Simulation summary

compound & symmetry & functional & result \\
\hline
Zn$_3$V$_2$Si$_4$O$_{14}$ & C2/c & HSE & largest absolute integrated magnetization in any V atomic sphere 1.51 μB \\
VRh3Zn2 & Cmmm & r²SCAN & cell volume per atom 13.4 Å3/atom \\
GaAlTeO$_6$ & P4$_2$nm & r²SCAN & shear modulus G 130 GPa; modulus of elasticity in tension 325 GPa; Poisson's ratio ν 0.26; ρ$_{calc}$ 5.92 g/cm^3; bulk modulus −V(∂P/∂V) 219 GPa; universal anisotropy index (5G_V/G$_R$ + K$_V$/K$_R$ − 6) 0.86 \\
intermetallic CaLaCu$_{10}$ & Pmmm & r²SCAN & modulus of the lanthanum nuclear quadrupole coupling e²Qq/h 51.3 MHz; highest-frequency La NQR line 11.0 MHz \\